| crystal | space group | system | theory | result |
|---|---|---|---|---|
| Fe9Pt2Ni | P4/mmm | - | DFT-PBE | average volume per atom 12.6 Å^3/atom |
| orthorhombic Ta<sub>10</sub>Ge<sub>3</sub>Si<sub>3</sub> | Fmm2 | +1.6% uniaxial deformation along [100] | MACE-MPA-0 (machine-learned potential) | average volume per atom 16.3 Å^3/atom |
| hexagonal V<sub>3</sub>Ti<sub>3</sub>GeSi<sub>2</sub> | P-6 | - | DFT-PBEsol | density of states N(E) averaged over approximately E<sub>F</sub> ± 0.2 eV 1.062 states/eV per atom; spin polarization near the Fermi level 27.04 %; max. atomic spin moment m<sub>s</sub> 0.420 μ_B |
| zinc-blende AlP | F-43m | -2% biaxial strain in the (110) plane | PET-OMat-S (machine-learned potential) | lowest Γ-point phonon frequency excluding acoustic modes (imaginary reported as negative) 436.7 cm⁻¹ |